crystal  space group  case  functional  remark  result
Ge7S5Se2  R-3m  -  r²SCAN  -  heat of formation -0.1 eV atom⁻¹
PbHg₄S₅  I4/mmm, tetragonal  at 2 GPa  r²SCAN  -  average volume per atom 22 Å³/atom
Ga₅N₂PSb₂  R3m, rhombohedral  at 10 GPa  BEEF-vdW  -  average volume per atom 17 Å³/atom
Ca2MgCu4Ga3  P-4m2  -  r2SCAN+SOC  -  heat of formation -0.3 eV atom⁻¹
KAsTi₂O₆  Amm2, orthorhombic  at 6 GPa  PBEsol  -  average volume per atom 11 Å³/atom
Y3IrAl3SnGe  P-6  -  r²SCAN  -  unit cell dimension a 7.113 Å; unit cell dimension c 4.262 Å; density ρ 6.503 g/cm³; mean nearest-neighbor separation 2.774 Å; distance from germanium to the closest atom in its first coordination shell 2.831 Å; maximum first-shell bond length around germanium 2.991 Å
Li₂NiIn  F-43m, cubic  on the lattice of Li2PtIn  vdW-DF-cx  -  bulk elastic modulus 43 GPa
Cd₄Zn₄Se₇Te  Pmm2, orthorhombic  -  PBEsol+D3  doubtful: it includes the strain energy of another functional's geometry  heat of formation -0.5 eV atom⁻¹